Compound & Symmetry & System & Theory & Remark & Result \\
\hline
the gas-phase dissociation CF3CH2CH3 → CH3CHCF3 + H & - & parent molecule: 1,1,1-trifluoropropane & PBE0-D3(BJ)//ωB97X-D3(BJ) & not checked against measurements & bond dissociation energy D_0 4.11 eV \\
pristine W(110) & - & reaction MoF6 → MoF4* + F* + F* (in which further bonds part too), 1.13 nm² cell & optB88-vdW//r2SCAN+rVV10 & not checked against measurements; other bonds change too & reaction energy to the adsorbed products relative to the separated reactants (annealed surface) -5.07 eV \\
gaseous RhClBr & - & name: bromochlororhodium & ωB97M-V//ωB97X-D3(BJ) & - & anion relaxation energy (E$_{relaxed}$ − E$_{neutral}$ geometry) -0.13 eV \\
gas-phase reaction Ga(NEtMe)3 + H2O → Ga(NEtMe)2(OH) + HNEtMe & - & - & CCSD(T)//PBE0-D3(BJ) & not checked against measurements & 298 K reaction enthalpy -25.7 kJ/mol \\
diffusion of the Si vacancy along the coincidence interface of tetragonal MoSi2(110) with N-terminated TiN(111) & - & matched at 4:9 surface cells, rotated by 0.1°, TiN strained by 0.9% and 0.6% & RPBE & the same calculation in r2SCAN missed its lab check; an idealized interface & energy barrier to migration along [$\bar{1}$11] 1.06 eV; in-plane diffusion barrier normal to [$\bar{1}$11] 1.06 eV; minimum migration barrier over directions, relative to the bulk value 0.53 eV; migration barrier in the easiest direction minus the bulk's, plus the segregation energy -1.00 eV \\
2H-MoSe$_2$ & P6$_3$/mmc & Hf incorporated on the Mo sublattice ($\mathrm{Hf_{Mo}}$) & r2SCAN+rVV10 & the spin is unsure & number of unpaired spins in charge state -1 1; number of unpaired spins in charge state -2 0.0; m$_{loc}$(Hf), q = -1, PAW-sphere projection 0.07 Bohr magnetons \\
surface reaction Al(CH$_3$)$_3$Cl* + TaCl$_4$* ⟶ Al(CH$_3$)$_2$Cl* + Ta(CH$_3$)Cl$_4$* on the Al-terminated Al$_3$Ta(110) slab & - & - & r2SCAN+rVV10//rev-vdW-DF2 & the same calculation in rev-vdW-DF2 missed its lab check; the program warned about an electronic state & barrier height from the separately adsorbed reactants 1.25 eV \\
single Mo adatom on Ru(0001) with 0.25 ML Sn substituted into the top layer & - & - & transition-state theory on RPBE with PBEsol's prefactor & not checked against measurements; the added element's arrangement is assumed; the prefactor is assumed, and may be tenfold off & exchange rate per path with a surface atom at 25 °C 3e-17 s⁻¹; exchange rate per path with a surface atom at 100 °C 2.1e-11 s⁻¹; exchange rate per path with a surface atom at 250 °C 9.1e-05 s⁻¹; exchange rate per path with a surface atom at 400 °C 0.44 s⁻¹ \\
the gas-phase dissociation RuClBr → RuBr + Cl & - & - & ωB97M-V//ωB97X-D3(BJ) & not checked against measurements & bond dissociation energy D_0 3.73 eV \\
a-In–Ga–Zn–O with cation ratio In:Ga:Zn = 10:1:1 & - & H atom (of a hydroxyl; nearest O at 0.982 and 2.13 Å; its O has Zn at 2.12 Å (which has 4 O), In at 2.19 Å (5 O), In at 2.20 Å (6 O)) at interstitial H (charge +1; as a hydroxyl; nearest metals In at 2.5 Å, In at 2.6 Å, Zn at 2.8 Å, In at 3.1 Å and Ga at 3.3 Å) & LAK on r2SCAN geometries & such values missed their lab check, which had only other elements; a learned potential made the glass & ²H C_Q 0.248 MHz; quadrupole asymmetry parameter η 0.04 \\
the gas-phase dissociative ionization e⁻ + TaCl2(NH2) → TaCl2⁺ + NH2 + 2 e⁻ & - & - & CCSD(T)//ωB97X-D3(BJ) & not checked against measurements; a ground state's spin is unsure & thermochemical threshold at 0 K 12.21 eV \\
gas-phase abstraction Si(CH3)3(N(CH3)2) + CH3 → Si(CH3)3(N(CH2)(CH3)) + CH4 & - & - & transition-state theory with Eckart tunneling on ωB97M-V//ωB97X-D3(BJ) & - & log₁₀[k$_∞$(100 °C)/(cm³ molec⁻¹ s⁻¹)] -17.2; log₁₀[k$_∞$(200 °C)/(cm³ molec⁻¹ s⁻¹)] -16.4; log₁₀[k$_∞$(300 °C)/(cm³ molec⁻¹ s⁻¹)] -15.7; log₁₀[k$_∞$(400 °C)/(cm³ molec⁻¹ s⁻¹)] -15.3 \\
α-cristobalite SiO2(101) with 4.9 single silanols per nm² & - & etch step (*NH)3SiF + CH3F(g) → (*NH)2SiF2 + *NH(CH3) (CH3F breaking the Si-N back bond; NH in place of three of the site's O neighbours), 1.63 nm² cell & ωB97M-V//r2SCAN+rVV10 with a CCSD(T) cluster correction & not checked against measurements & pre-reaction adsorption energy, negative for a bound state -0.38 eV; reaction energy relative to the separated reactants -0.58 eV \\
bare amorphous InGaZnO$_4$ substrate & - & N atom (bonded to 2 C and Ta, and to Ga of the surface) of intact adsorbed Ta(NMe2)5, coverage 0.86 per nm² & PBEsol ΔSCF on r2SCAN+rVV10 geometries & not checked against measurements; one small patch, and a learned potential made the glass; partly dissociated, with a bond stretched by over 18%; at best metastable, as a reacted form is lower; a bond of the surface opens & core-level N 1s binding-energy shift (relative to N bonded to 2 C and Ta in gaseous Ta(NMe2)5, 1.45, 1.45 and 1.98 Å from its heavy neighbours) 0.84 eV \\
Zr(N(CH3)2)4 adsorbed on Si-terminated ZrSi2(021) (axes c < a < b) & - & - & rev-vdW-DF2 & - & minimum adsorbate–surface Zr–Si distance 3.20 Å; shortest adsorbate-surface Zr-Zr bond length 3.37 Å; minimum adsorbate–surface N–Si distance 1.88 Å; maximum Zr-N bond length within the adsorbate 2.48 Å; maximum C-N bond length within the adsorbate 1.48 Å \\
3C-SiC & F$\bar{4}$3m & N incorporated on the C sublattice ($\mathrm{N_{C}}$), charge +1, no free-carrier scattering, 1e20 defects/cm³ & r2SCAN + T-matrix and Boltzmann transport & this method missed its lab check on dopants that give free carriers; the change in the bonds probably reaches beyond the atoms calculated & mode-averaged phonon scattering rate at 2 THz due solely to defect-induced mass disorder 0.00033 ns⁻¹; mode-averaged phonon scattering rate at 3 THz due solely to defect-induced mass disorder 0.0017 ns⁻¹; mode-averaged phonon scattering rate at 4 THz due solely to defect-induced mass disorder 0.0058 ns⁻¹; mode-averaged phonon scattering rate at 6 THz due solely to defect-induced mass disorder 0.034 ns⁻¹; mode-averaged phonon scattering rate at 8 THz due solely to defect-induced mass disorder 0.16 ns⁻¹; mode-averaged phonon scattering rate at 12 THz due solely to defect-induced mass disorder 0.22 ns⁻¹ \\
tetragonal HfSiO$_4$ & I4$_1$/amd & vacancy–H complex ($\mathrm{V_{O}}$–$\mathrm{H_{i}}$), charge -1, C1 symmetry, local vibrational mode: the 2nd highest of 2 & r2SCAN & may lie within the host's longitudinal optical band & ¹⁶O → ¹⁸O isotope shift of the harmonic frequency for an O atom 2.17 Å from the defect H atom -6.3 cm-1 \\
CdI2-type IrTe$_2$ & - & r2SCAN structure & r2SCAN + Boltzmann transport with a constant mean free path & not checked against measurements; without dispersion, so weakly bound layers or chains may lie too far apart & orbital MR (B ⊥ I, Bλ = 100 T nm, three-axis average) 0.71 %; orbital MR (B ⊥ I, Bλ = 1000 T nm, three-axis average) 24 %; orbital LMR at B × MFP = 100 T nm (mean of three axes) 0.61 %; orbital LMR at B × MFP = 1000 T nm (mean of three axes) 27 % \\
lone copper atom on a free-standing one-layer 1T-HfSe$_2$ membrane with two Se vacancies, one in each face and as near each other as possible & - & - & HSE06+rVV10 on r2SCAN+rVV10 geometries & the same calculation in r2SCAN+rVV10 missed its lab check; the empty opening is metastable & E$_{bind}$ at the most favourable binding site, free-atom reference, positive when bound 3.43 eV; E$_{TS}$ − E$_{free}$ atom for penetration through the sheet -2.74 eV; energy relative to an adatom on the pristine sheet at its deepest site -1.00 eV; energy at the through-sheet saddle point with respect to an adatom on the defect-free sheet -0.31 eV \\
cristobalite-like GeSe$_2$ & I$\bar{4}$2d & Al interstitial ($\mathrm{Al_{i}}$) & DD-RSH-CAM & this charge state isn't settled & d$_{NN}$(Al–Se) at q = +3 2.45 Å; d$_{NN}$(Al–Se) at q = +2 2.37 Å; d$_{NN}$(Al–Se) at q = +1 2.41 Å; d$_{NN}$(Al–Se) at q = 0 2.38 Å; d$_{NN}$(Al–Se) at q = -1 2.28 Å; d$_{NN}$(Al–Se) at q = -2 2.31 Å \\
near-interface trivalent carbon defect (C in place of a top-layer Si, bound to three C) in model 4 of the polar-face SiO$_2$/4H-SiC stack & - & 0.9 Å into the 4H-SiC from interface 1, the Si face, (0001), of 4H-SiC against SiO2, total charge 0, reaction: C-H → bare C + H in a nearby bond & r2SCAN & one path at one site in one model; the same calculation in HSE06 missed its lab check & energy barrier from the initial state to the transition state 4.57 eV \\
amorphous In-Ga-Zn oxide (In:Ga:Zn = 5:1:3) & - & Zn atom (bonded to 5 O; to 4 O without the defect; 2.63 Å from the defect) at interstitial H (charge -1; as a hydroxyl; nearest metals Zn at 2.5 Å, Zn at 2.6 Å, Zn at 2.6 Å, In at 2.9 Å and In at 2.9 Å) & r2SCAN & such values missed their lab check; a learned potential made the glass; metals trap two of the electrons, and in HSE06 such forms are almost never as stable as charge +1; includes a lasting rearrangement of the glass; the sign means little, as η is near 1 & C_Q(⁶⁷Zn) -7.9 MHz; quadrupole asymmetry parameter η 1 \\
an O vacancy near the interface of SiO2 on Si(110) & - & 3.5 Å into the amorphous SiO2 from interface 1, at a site bonded to 2 Si & HSE06 & one site in one model; shallow levels aren't counted & charge state of lowest formation energy over the whole Si band gap 0.00 e \\
bare Cu(100) & - & recoil ejection of Cu from the surface, kick along the outward normal to the Cu atom, which has 8 Cu-Cu bonds to the surface and is outermost, 1.01 nm² cell at 0 K, one trajectory after a recoil of 5.133 eV & r2SCAN molecular dynamics & may be off, as the trajectory didn't conserve energy well & outward z-displacement of Cu at time 139.58 fs 3.58 Å; outward z-displacement of Cu at time 175.45 fs 4.07 Å \\